Simulation summary

DFT-HSE06 predicts that N substituting for Si near the interface between SiO2 and Si(001) (1.5 Å into the Si from interface 2, at a site bonded to 2 O + 2 Si) (remark: one site in one model; one charge is only metastable; includes a wider rearrangement of the stack; its rebonding leaves an atom further out short of a bond; this method missed its lab check) has a transition level above valence band of Si (+1/0) of -0.07 eV, a transition level below conduction band of Si (+1/0) of 1.20 eV, a transition level above valence band of amorphous SiO2 (+1/0) of 3.78 eV and a transition level below conduction band of amorphous SiO2 (+1/0) of 3.69 eV.